hydroxylated α-cristobalite SiO2(101) (single silanols, 4.9 OH/nm²), reaction O-Zr(C5H5)(OH)2* + H2O → O-Zr(OH)3* + CpH (co-reactant's ligand exchange; following O-H* + ZrCp(NMe2)3 → O-Zr(C5H5)(NMe2)2* + HNMe2 and then O-Zr(C5H5)(NMe2)2* + H2O → O-Zr(C5H5)(NMe2)(OH)* + HNMe2 and then O-Zr(C5H5)(NMe2)(OH)* + H2O → O-Zr(C5H5)(OH)2* + HNMe2; the grafted Zr is bonded to one O of the surface), cell area 1.63 nm² / r²SCAN+rVV10 / calculated thin-slab band gap including surface states after the reaction and removal of any gaseous product 6.02 eV